Computed values

According to r2SCAN+rVV10, the (211) facet of ordered In₀.₇₅Ga₀.₂₅As [P-43m] has a surface energy of 0.53 J/m².

At the r2SCAN level, ordered ZnTe₀.₂₅Se₀.₇₅ [P-43m] shows a density of 5.38 g/cm³ and an energy above competing phases of 20 meV/atom.

According to AMSET without the carriers' screening of phonons (r2SCAN's bands fitted to HSE06's, with spin-orbit coupling), schafarzikite-type zinc antimonite has a share of polar phonons in the pure crystal's scattering of electrons at 900 K of 95 %, a ratio of the best axis's peak power factor with electrons at 900 K by AMSET to the worst axis's at that doping of 11.6, a peak power factor with electrons at 900 K by AMSET along the best axis of 11.8 μW/(cm K²), a conductivity with 10¹⁹ electrons per cm³ at 900 K by AMSET of 2 S/cm and a mobility with 10¹⁹ electrons per cm³ at 900 K by AMSET of 1 cm²/(V s).

At the r2SCAN, from the optical spectrum level, Ca₂LaCu₆ [P6/mmm] shows a plasma energy of the free electrons of 4.70 eV.